DFT results

1. SbVSe2Te2 [P2/m], +1% isotropic strain within the (100) plane: PBEsol largest Se–ligand distance in the first coordination shell 2.783 Å, (100) out-of-plane strain -1.277 %
2. Ti2TaMoSe8 [Pmm2], +1.2% isotropic strain within the (010) plane: rev-vdW-DF2 largest Se–ligand distance in the first coordination shell 2.611 Å, (010) out-of-plane strain -0.649 %
3. PtPdSe4 [P2_1/c], +1% isotropic strain within the (001) plane: rev-vdW-DF2 largest Se–ligand distance in the first coordination shell 2.489 Å, (001) out-of-plane strain -2.524 %
4. Co2GeS2Se [P21], +1.2% biaxial strain in the (010) plane: PBEsol largest Se–ligand distance in the first coordination shell 2.401 Å, (010) out-of-plane strain -0.423 %
5. ZrSnS2Se2 [Pm], +3.6% isotropic strain within the (100) plane: PBE+D3(BJ) largest Se–ligand distance in the first coordination shell 2.821 Å, (100) out-of-plane strain -4.268 %
6. ordered MoS1.25Se0.75 [Pm], +1.6% isotropic strain within the (001) plane: PBE+D3(BJ) largest Se–ligand distance in the first coordination shell 2.543 Å, (001) out-of-plane strain -0.598 %
7. Zn2Hg2S3Se [Pmm2], +1.6% uniaxial strain along [100]: PBE largest Se–ligand distance in the first coordination shell 2.675 Å, mean ε_trans -0.508 %
8. GeSc2Se2Te2 [Imm2], -2.4% uniaxial strain along [001]: PBE largest Se–ligand distance in the first coordination shell 2.905 Å, mean ε_trans 0.261 %
9. ordered WS1.25Se0.75 [Pm], +0.5% isotropic strain within the (001) plane: PBE+D3(BJ) largest Se–ligand distance in the first coordination shell 2.533 Å, (001) out-of-plane strain -0.173 %
10. ordered W0.25Mo0.75Se0.5Te1.5 [Pm], -0.5% isotropic strain within the (001) plane: rev-vdW-DF2 largest Se–ligand distance in the first coordination shell 2.559 Å, (001) out-of-plane strain 0.242 %
11. Cd3SSe2 [Cm], under uniaxial strain of -0.5% in the [001] direction: r2SCAN largest Se–ligand distance in the first coordination shell 2.672 Å, mean ε_trans 0.158 %
12. CdSSe4 [Pmn2_1], under uniaxial strain of +1.6% in the [100] direction: r2SCAN+D3(BJ) largest Se–ligand distance in the first coordination shell 2.923 Å, mean ε_trans -0.486 %